Q: What does r2SCAN+rVV10 give for amorphous In70Si30 oxide (remark: a learned potential made the glass; this method failed its lab check; its conductivities tend to be low)?
A: The Allen-Feldman thermal conductivity (100 K) is 0.384 W/(m K), the Allen-Feldman thermal conductivity (150 K) is 0.489 W/(m K), the Allen-Feldman thermal conductivity (200 K) is 0.558 W/(m K), the Allen-Feldman thermal conductivity (250 K) is 0.605 W/(m K), the Allen-Feldman thermal conductivity (400 K) is 0.681 W/(m K) and the Allen-Feldman thermal conductivity (500 K) is 0.705 W/(m K).

Task: estimate the r2SCAN+rVV10 result for HfMgZrON glass (17.6 at.% Hf, 15.3 at.% Mg, 6.3 at.% Zr, 56.6 at.% O and 4.3 at.% N) (remark: a learned potential made the glass; this method failed its lab check; its conductivities tend to be low).
Answer: Allen-Feldman thermal conductivity (600 K) 1.02 W/(m K)

Q: What does r2SCAN+rVV10 give for zinc aluminum gallium magnesium oxide glass (Al/(Zn+Al+Ga+Mg) = 0.35, Ga/(Zn+Al+Ga+Mg) = 0.07, Mg/(Zn+Al+Ga+Mg) = 0.07) (remark: a learned potential made the glass; this method failed its lab check; its conductivities tend to be low)?
A: The Allen-Feldman thermal conductivity (100 K) is 0.442 W/(m K), the Allen-Feldman thermal conductivity (150 K) is 0.604 W/(m K), the Allen-Feldman thermal conductivity (200 K) is 0.718 W/(m K), the Allen-Feldman thermal conductivity (250 K) is 0.798 W/(m K), the Allen-Feldman thermal conductivity (400 K) is 0.927 W/(m K) and the Allen-Feldman thermal conductivity (500 K) is 0.967 W/(m K).

Q: What does r2SCAN+rVV10 give for amorphous La50Lu50 oxynitride with 13% N (remark: a learned potential made the glass; this method failed its lab check; its conductivities tend to be low)?
A: The Allen-Feldman thermal conductivity (600 K) is 0.781 W/(m K).

Task: estimate the r2SCAN+rVV10 result for Te-Sb glass (35 at.% Sb, balance Te) (remark: a learned potential made the glass; this method failed its lab check; its conductivities tend to be low).
Answer: Allen-Feldman thermal conductivity (100 K) 0.153 W/(m K), Allen-Feldman thermal conductivity (150 K) 0.159 W/(m K), Allen-Feldman thermal conductivity (200 K) 0.162 W/(m K), Allen-Feldman thermal conductivity (250 K) 0.163 W/(m K), Allen-Feldman thermal conductivity (400 K) 0.164 W/(m K) and Allen-Feldman thermal conductivity (500 K) 0.165 W/(m K)

Task: estimate the r2SCAN+rVV10 result for amorphous Sn54Al24Zn22 oxide (remark: a learned potential made the glass; this method failed its lab check; its conductivities tend to be low).
Answer: Allen-Feldman thermal conductivity (600 K) 0.951 W/(m K)

Q: What does r2SCAN+rVV10 give for ITZO glass (Sn:Zn:In = 53:30:17) (remark: a learned potential made the glass; this method failed its lab check; its conductivities tend to be low)?
A: The Allen-Feldman thermal conductivity (100 K) is 0.442 W/(m K), the Allen-Feldman thermal conductivity (150 K) is 0.584 W/(m K), the Allen-Feldman thermal conductivity (200 K) is 0.682 W/(m K), the Allen-Feldman thermal conductivity (250 K) is 0.751 W/(m K), the Allen-Feldman thermal conductivity (400 K) is 0.858 W/(m K) and the Allen-Feldman thermal conductivity (500 K) is 0.890 W/(m K).

Q: What does r2SCAN+rVV10 give for Si-Zr-O glass (cation ratio Si:Zr = 91:9) (remark: a learned potential made the glass; the cells have voids; this method failed its lab check; its conductivities tend to be low)?
A: The Allen-Feldman thermal conductivity (100 K) is 0.416 W/(m K), the Allen-Feldman thermal conductivity (150 K) is 0.576 W/(m K), the Allen-Feldman thermal conductivity (200 K) is 0.686 W/(m K), the Allen-Feldman thermal conductivity (250 K) is 0.767 W/(m K), the Allen-Feldman thermal conductivity (400 K) is 0.913 W/(m K) and the Allen-Feldman thermal conductivity (500 K) is 0.967 W/(m K).

Q: What does r2SCAN+rVV10 give for aluminum hafnium tantalum oxide glass (Al0.79Hf0.16Ta0.05O1.63) (remark: a learned potential made the glass; this method failed its lab check; its conductivities tend to be low)?
A: The Allen-Feldman thermal conductivity (100 K) is 0.422 W/(m K), the Allen-Feldman thermal conductivity (150 K) is 0.675 W/(m K), the Allen-Feldman thermal conductivity (200 K) is 0.879 W/(m K), the Allen-Feldman thermal conductivity (250 K) is 1.03 W/(m K), the Allen-Feldman thermal conductivity (400 K) is 1.30 W/(m K) and the Allen-Feldman thermal conductivity (500 K) is 1.38 W/(m K).

Task: estimate the r2SCAN+rVV10 result for Zr-Ti-O glass (cation ratio Zr:Ti = 64:36) (remark: a learned potential made the glass; this method failed its lab check; its conductivities tend to be low).
Answer: Allen-Feldman thermal conductivity (600 K) 1.31 W/(m K)

Task: estimate the r2SCAN+rVV10 result for titanium hafnium bismuth oxide glass (Ti0.81Hf0.11Bi0.08O1.96) (remark: a learned potential made the glass; this method failed its lab check; its conductivities tend to be low).
Answer: Allen-Feldman thermal conductivity (600 K) 1.24 W/(m K)

Q: What does r2SCAN+rVV10 give for Se-Ge-Ga glass (40 at.% Ge and 11 at.% Ga, balance Se) (remark: a learned potential made the glass; this method failed its lab check; its conductivities tend to be low)?
A: The Allen-Feldman thermal conductivity (100 K) is 0.189 W/(m K), the Allen-Feldman thermal conductivity (150 K) is 0.205 W/(m K), the Allen-Feldman thermal conductivity (200 K) is 0.212 W/(m K), the Allen-Feldman thermal conductivity (250 K) is 0.215 W/(m K), the Allen-Feldman thermal conductivity (400 K) is 0.219 W/(m K) and the Allen-Feldman thermal conductivity (500 K) is 0.220 W/(m K).